Computed values

gas-phase ion-pair formation e⁻ + MgHEt → MgEt⁺ + H⁻ + e⁻
functional: B2GP-PLYP-D3(BJ)//ωB97X-D3(BJ)
remark: not checked against measurements
0 K thermochemical threshold energy: 8.70 eV

unsupported 6-cation-layer slab model of the rutile (P42/mnm) TiO2 (101) surface, under +2% biaxial strain, clean surfaces
functional: HSE06 on r2SCAN+rVV10 geometries
remark: not checked against measurements; the k-mesh can miss a band edge
χ (bulk CBM, two-surface average): 4.11 eV

monoclinic ZrO2 (P21/c) with uncompensated O vacancies on 1.56% of O sites, variable-cell relaxation to zero stress, Zr32O63 supercell
functional: r2SCAN
remark: not checked against measurements
energy relative to the polar o-phase (Pca2_1): -44.3 meV per formula unit

gas-phase reaction Ta(CH3O)5 → Ta(CH3O)3(HCHO) + CH3OH
functional: transition-state theory on CCSD(T)//PBE0-D3(BJ) with Lindemann falloff
remark: the same calculation in ωB97M-V missed its lab check on main-group rates
log10 of the rate constant in s⁻¹ at 300 °C in 100 Pa of N2: -5.3

carbon-containing 52.2° asymmetric Σ75 boundary with GB planes (3 -4 0) and (2 -11 10) in bcc molybdenum, lowest-energy configuration found, 2.69 solute atoms/nm²
functional: r2SCAN
shortest C–Mo interatomic distance: 2.10 angstrom
Bader charge averaged over the carbon impurity atoms: -1.50 e
average Voronoi volume per C solute atom: 10.8 Å³

gas-phase reaction Hf(CH3O)3Cp + Si(OH)(NH2)3 → Hf(OSi(NH2)3)(CH3O)2Cp + CH3OH, second reactant: a molecular model of a silanol on nitride; surface modeled: silicon nitride
functional: ωB97M-V//ωB97X-D3(BJ)
Eckart tunneling coefficient of the highest-lying transition state at 100 °C: 1
Eckart tunneling coefficient of the highest-lying transition state at 200 °C: 1
Eckart tunneling coefficient of the highest-lying transition state at 300 °C: 1
Eckart tunneling coefficient of the highest-lying transition state at 400 °C: 1

isolated neutral Cr–Ni atom pair, lowest-energy state found, with respect to the isolated atoms
functional: scalar-relativistic LDA
remark: not checked against measurements
V(r = 1.2 Å): 19.27 eV
V(r = 1.3 Å): 9.915 eV
V(r = 1.4 Å): 4.404 eV
V(r = 1.5 Å): 1.175 eV
V(r = 1.6 Å): -0.702 eV
V(r = 1.8 Å): -2.332 eV

gas-to-solid reaction forming one RhAl(s) from Rh(CH2CHCH2)3(g) and 3 AlH(CH3)2(g), with 2 Al(CH3)3(g) and 3 CH3CHCH2(g) as by-products
functional: CCSD(T) with measured sublimation enthalpies and rev-vdW-DF2's formation energy of the solid
ΔHr at 298 K: -5.40 eV